LDA gives Au2CdSiSe2STe [Cm] (remark: doubtful: it relaxed to a cell whose proportions differ from the given one's by over 8%) an energy of mixing from Au2CdSiS3Te and Au2CdSiSe3Te in the Cm structure of -1.835 meV/atom.